Simulation summary

Task: estimate the HSE06 result for In-site Ge near the a-HfO2/a-In2O3 interface (depth in a-In2O3 = 3.1 Å, relative to interface 1) (remark: one site in one model; the glass itself may hold the carrier; includes a wider rearrangement of the stack; this method missed its lab check).
Answer: thermodynamic transition level ε(+3/+1) relative to the valence band maximum of amorphous In2O3 1.43 eV

Task: estimate the PBEsol ΔSCF on r2SCAN+rVV10 geometries result for a Cl atom (bonded to Hf, and to Zr of the surface; one of 2 alike) of intact adsorbed HfCl4 on surface-hydroxylated m-ZrO2(-111) (4.5 OH_br/nm²) (adsorption density 0.75 nm⁻²) (remark: its lab check passed, but had no case like this; a bond of the surface opens).
Answer: Cl 2p3/2 core-level binding energy (CLBE, from the surface's pre-adsorption vacuum level, aligned to one measured peak) 203.56 eV

Task: estimate the r2SCAN result for an O atom (bonded to 3 Ga; 2.51 Å from the defect) at an O vacancy (charge 0; the missing O was bonded to 2 Ga and 1 Zn; nearest metals Ga at 1.6 Å, Ga at 1.8 Å, Zn at 2.5 Å, Ga at 3.0 Å and Ga at 3.3 Å) in amorphous Ga-Zn oxide (Ga:Zn = 5:1) (remark: not checked against measurements; a learned potential made the glass; with the core hole its sign may differ).
Answer: initial-state ΔBE(O 1s) vs. the O mean in the defect-free film 0.14 eV and defect-induced initial-state shift in the O 1s binding energy of the same atom 0.00 eV

Q: What does harmonic transition-state theory on rev-vdW-DF2 give for the reaction SiH4* + Cl* → SiH3* + HCl* on Si-terminated CoSi2(111) (remark: this method missed its lab check on barriers; an adsorbed state has a lower form, perhaps behind a barrier; only an estimate, as no saddle converged)?
A: The log10 of the forward rate constant in site⁻¹ s⁻¹ at 200 °C and unit coverages is 7.0, the log10 of the forward rate constant in site⁻¹ s⁻¹ at 300 °C and unit coverages is 7.9 and the log10 of the forward rate constant in site⁻¹ s⁻¹ at 400 °C and unit coverages is 8.5.

Q: What does r2SCAN on r2SCAN+rVV10 geometries give for the reaction Si-O + HF → Si-F + H-O of one molecule with one Si-O bond in SiO2 glass of ordinary density modelled by the bond-switching method (a single typical 1.63 Å bond between the attacked Si (bound to 4 O) and the leaving O (bound to 2 Si, bond angle 130°)) (remark: the same calculation in r2SCAN+rVV10 missed its lab check on reaction energies; the glass is a bond-switching model)?
A: The ΔrE relative to the infinitely separated molecule and glass, negative if exoergic is 0.02 eV.

Q: What does r2SCAN + a wind-force scattering model give for the jump of one host Al atom into a neighboring Al vacancy in Al2Sc [Fd-3m] (2.67 Å jump with fractional vector 0, 0.25, 0.25) (remark: this method missed its lab check; its sign is often wrong in transition metals)?
A: The wind effective charge–resistivity product K for current along the hop direction (negative if the atom is pushed with the electrons) is -183 micro-ohm cm.

Task: estimate the optB88-vdW//rev-vdW-DF2 result for the reaction TiCp(NH)* + H* → Ti(NH)* + CpH* on N/Ti-terminated TiN(100) (remark: this method puts whole depositions too far uphill).
Answer: energy change of the surface reaction, each species adsorbed on its own 2.21 eV

Q: What does PBEsol on r2SCAN geometries give for V2N [P-31m]?
A: The E_form is -1.1 eV per atom.
As measured, it has a formation enthalpy of -264.5 kJ/mol (298 K).

Q: What does r2SCAN+rVV10 give for Ge(100)-p(2×2) + 1.6 Cl/nm², adsorbed on the bare buckled-dimer surface (A = 1.28 nm² per surface cell) (remark: from a provisional projection)?
A: The avg. ICOHP (Ge–Ge back bonds, intact), before modification, surface Ge binding 1 added Cl is -4.86 eV and the post-modification mean ICOHP of surviving Ge-Ge back bonds at surface Ge bonded to 1 added Cl is -4.91 eV.

Task: estimate the r2SCAN-D4//ωB97X-D3(BJ) result for the dissociation of an isolated RhCl2(NH2) molecule into RhCl(NH2) and Cl⁻ upon capture of a free electron (remark: not checked against measurements; a ground state's spin is unsure).
Answer: thermodynamic threshold (T = 0 K) -0.38 eV

Task: estimate the RPBE//rev-vdW-DF2 result for the surface reaction AlH(CH3)2Br* + TiBr3* → Ti(CH3)Br3* + AlH(CH3)Br* on the Al-terminated γ-TiAl(110) surface (remark: a bond is so stretched that an adsorbate may be little more than its pieces; may include the slab's own magnetism; the path may rise further; the barrier may be far too high, as the path may not begin at the reactant's lowest pose; only an estimate, as no saddle converged).
Answer: activation energy Ea (reference: reactants adsorbed separately) 0.74 eV

Task: estimate the LDA result for polar orthorhombic (Pca21) HfO2 with Gd on 6.25% of the cation sites, Sc on 6.25% of the cation sites and compensating vacancies on 3.12% of the O sites (stress-free, one quasi-random Hf28Gd2Sc2O62 cell, single domain, axis 1 the long one and 3 along the polarization as counted from fluorite) (remark: not checked against measurements).
Answer: piezoelectric tensor component d33 -2.4 pm/V, piezoelectric tensor component d31 0.2 pm/V, piezoelectric tensor component d32 -2.3 pm/V, piezoelectric tensor component d15 0.2 pm/V, piezoelectric tensor component d24 8.5 pm/V and effective thin-film piezoelectric constant d33,f, clamped in plane, along c -3.12 pm/V

Q: What does r2SCAN+rVV10//rev-vdW-DF2 give for the breakup of a C6 chain into CCCCC and atomic carbon (all adsorbed) on the (10-15) face of ruthenium (chain-C6: a chain of bare carbon atoms) (remark: the same calculation in rev-vdW-DF2 missed its lab check)?
A: The activation energy from the adsorbed reactant is 1.22 eV.

Q: What does DD-PBE0 on HSE06 geometries give for interstitial Al in alpha-alumina (charge -2, spin 1/2, about C3 symmetry, nucleus: Al with 6 O at 2.00 to 2.14 Å, 2.41 Å from the atom with the most spin) (remark: the state is in doubt; the isotropic part lacks core polarization)?
A: The a_iso(²⁷Al) is 48.6 MHz and the ²⁷Al anisotropic hyperfine constant b (A∥ = a + 2b) is 1.63 MHz.

Q: What does HSE06 give for an O-on-N antisite neighboring a Si vacancy defect in sinoite (disilicon dinitride oxide) (charge -2, spin 1/2, about C1 symmetry, nucleus: N with 2 Si at 1.64 Å, 2.73 Å from the atom with the most spin)?
A: The principal component of A(¹⁴N) with the smallest absolute value is 27.9 MHz, the principal component of A(¹⁴N) with the second-largest magnitude is 28.3 MHz, the largest-magnitude principal value of the ¹⁴N hyperfine tensor is 55.3 MHz and the core spin-polarisation contribution to the ¹⁴N Fermi contact term is -8.50 MHz.

Task: estimate the r2SCAN ΔSCF on HSE06 geometries result for an O atom (bonded to 1 Si at 1.60 Å and 1 Hf at 1.97 Å with an angle of 146°; 0.8 Å into the amorphous SiO2 from the SiO2/HfO2 interface nearest the channel's lower face) in a stack of HfO2/SiO2 on Si(001) (model 2) (remark: atoms' shifts narrowly missed their lab check; one small model of the interface).
Answer: O 1s photoelectron peak shift in binding energy, zeroed at the mean line within the amorphous SiO2 film on the channel's upper side -1.67 eV

Q: What does r2SCAN-D4//PBE0-D3(BJ) give for the gas-phase reaction LaCl2(NEtMe) → LaCl2 + NEtMe (remark: not checked against measurements)?
A: The bond dissociation enthalpy at 298 K is 347.3 kJ mol⁻¹.

Q: What does detailed balance with unit sticking on RPBE//rev-vdW-DF2 give for the Si2H6/Mo(321) adsorption system (remark: the same calculation in rev-vdW-DF2 missed its lab check on binding energies; some starts fell apart, so it may be short-lived)?
A: The common logarithm of the desorption rate coefficient k_des in s⁻¹ at 200 °C is -3.5, the common logarithm of the desorption rate coefficient k_des in s⁻¹ at 300 °C is 0.1 and the common logarithm of the desorption rate coefficient k_des in s⁻¹ at 400 °C is 2.5.

Task: estimate the r2SCAN+rVV10 result for a C atom (bonded to H and 2 C) of intact adsorbed acetylacetone (enol) on monoclinic HfO2 (-111) surface after fluorination (18.3 × 10¹⁴ F atoms/cm²) (adsorption density 0.76 nm⁻²) (remark: the surface is metastable, as it has a lower form; a bond of the surface opens).
Answer: internuclear distance of the carbon-hydrogen bond 1.08 Å, carbon–carbon bond length 1.39 Å and height above the topmost non-hydrogen atom of the adsorbate-free surface 2.3 Å

Task: estimate the ωB97M-V/SMD//B3LYP-D4 result for the fourth transition state in the aqueous cleavage of the Si-O bond of SiF3-OSi(NH2)3 (a cluster model of silicon oxynitride) by OH⁻ (3 further explicit waters, etchant at 1 mol/L, associative path; at this point: H transfer).
Answer: Si(central)–O(leaving) Wiberg index 0.53, partial charge on the central Si from IAO population analysis 1.92 e and IAO partial charge of the leaving oxygen atom -1.02 e

Task: estimate the ωB97M-V/C-PCM//B3LYP-D4 result for the aqueous cleavage of the Si-C bond of Si(OSiH3)2(OH)-CH3 (a cluster model of a low-k organosilicate) by OH⁻ (3 further explicit waters, etchant at 1 mol/L, associative path) (remark: this method missed its lab check).
Answer: relative Gibbs energy of the pre-reactive complex (25 °C, separated reactants as zero) -9.7 kJ mol⁻¹, first transition-state free energy with respect to infinitely separated reactants (silicon–oxygen bond formation and hydrogen transfer, 25 °C) 50.4 kJ mol⁻¹, ΔG(INT) vs. separated reactants (adduct, 25 °C) 22.1 kJ mol⁻¹, ΔG(isolated reactants → transition state 2) for Si–C cleavage accompanied by H transfer at 25 °C 122.7 kJ mol⁻¹ and G_rel of the product complex (25 °C, reference: infinitely separated reactants) -100.1 kJ mol⁻¹

Task: estimate the optB88-vdW//r2SCAN+rVV10 result for tetrakis(dimethylamido)hafnium adsorbed on a full inhibitor layer of acetic acid (bound by AcOH + OH* → C2H3O2* + H2O; 3.9 per nm²) on amorphous Ta2O5 with 4.7 OH per nm² (1.27 nm² cell) (remark: not checked against measurements; one patch of a glass that a learned potential made; the slab has a lower form).
Answer: non-dissociative adsorption energy (negative if bound) -1.41 eV

Task: estimate the LDA result for Mg/Nb-substituted SrTiO3 in the perovskite structure (1 Ti-site Mg and 2 Ti-site Nb per 4 f.u.) (lowest-energy config. found, stress = 0, SG P1, pseudocubic a ≤ b ≤ c) (remark: the same calculation in PBEsol on the r2SCAN+rVV10 structure missed its lab check).
Answer: a-axis high-frequency permittivity ε∞ 5.18, high-frequency dielectric constant along b 5.21 and optical-frequency dielectric constant for E ∥ c 5.25

Task: estimate the HSE06 ΔSCF on r2SCAN+rVV10 geometries result for a surface Si atom (bonded to 3 Si, and to O of the adsorbate; 0.4 Å below the adsorbate-free surface's top heavy atom) beside intact adsorbed CF3COOH on bare Si(100) p(2×2) surface with tilted dimers (adsorption density 0.85 nm⁻²) (remark: at best metastable, as a reacted form is lower).
Answer: Si 2p3/2 core-level binding energy (CLBE, from the surface's pre-adsorption vacuum level, aligned to one measured peak) 104.83 eV and binding energy offset of the silicon 2p3/2 photoemission peak from the substrate's own peak 0.54 eV

Q: What does r2SCAN on r2SCAN+rVV10 geometries give for 2H-MoS2 (P63/mmc) with As on 6.25% of the S sites (2.3×10²¹ cm⁻³) (bulk layered crystal, periodic array of neutral dopants, at the undoped r2SCAN+rVV10 lattice, no spin-orbit coupling) (remark: the same calculation in HSE06 missed its lab check)?
A: The calculated shift in band-gap energy when the undoped host is given as many holes, balanced by a uniform negative background charge is 0.022 eV, the Drude effective mass of the pure host with as many valence-band holes on a homogeneous negative background is 0.977 m_e and the unscreened plasma frequency ħω_p (undoped host, same hole density, compensating jellium) is 1.80 eV.

Task: estimate the ωB97M-V//PBE0-D3(BJ) result for gaseous W(NEt2)5.
Answer: electronic ground-state spin multiplicity 2

Task: estimate the LAK result for the Sr-Tl compound SrTl2 [P63/mmc, hexagonal] (r2SCAN lattice parameters and atomic positions).
Answer: areal ballistic conductance for transport normal to the (0001) plane 0.131 ×10¹⁵ S/m², areal ballistic conductance for transport normal to the (10-10) plane 0.147 ×10¹⁵ S/m², areal ballistic conductance for transport normal to the (11-20) plane 0.149 ×10¹⁵ S/m² and areal ballistic conductance for transport normal to the (10-11) plane 0.145 ×10¹⁵ S/m²

Task: estimate the PBEsol result for randomly placed Mo atoms on Si sites in pentamolybdenum trisilicide [I4/mcm, tetragonal] (c = 6.2/100 per lattice site, or 17% relative to Si sites only).
Answer: N(EF) 0.66 states/(eV atom)

Task: estimate the scalar-relativistic r2SCAN result for the H + Br system (two neutral atoms in free space) (lowest-energy state found, classical scattering from the repulsive branch, as a function of c.m. collision energy) (remark: not checked against measurements).
Answer: diffusion cross section at 100 eV 0.920 Å², diffusion cross section at 300 eV 0.404 Å², diffusion cross section at 1000 eV 0.141 Å² and diffusion cross section at 3000 eV 0.0450 Å²

Task: estimate the ωB97X-D3(BJ) result for the reactant complex of the gas-phase reaction MoCl5 + SiF(OH)(OSiH3)2 → Mo(OSiF(OSiH3)2)Cl4 + HCl (doublet; second reactant: a molecular model of a silanol beside a fluoride; surface modeled: silica).
Answer: H–Cl separation for the bond created by the reaction 2.78 Å and MBO(H–Cl) for the bond formed during the reaction 0.00

Task: estimate the DD-PBE0 on HSE06 geometries result for N at the O position in c-indium oxide (charge +3, spin 1, about C1 symmetry, nucleus: In with 5 O at 2.06 to 2.37 Å and 1 N at 2.32 Å, 2.32 Å from the atom with the most spin).
Answer: ¹¹⁵In nuclear quadrupole coupling constant 481 MHz and net unpaired spin inside the atomic Voronoi polyhedron 0.013 electrons

Task: estimate the rev-vdW-DF2 result for Cl loss from SiCl2OCH(CH2N(CH3)2)(CH3)* to give SiClOCH(CH2N(CH3)2)(CH3)* + Cl* on the Ni/Si-terminated (111) facet of NiSi (remark: this method missed its lab check).
Answer: activation energy from the adsorbed reactant 0.19 eV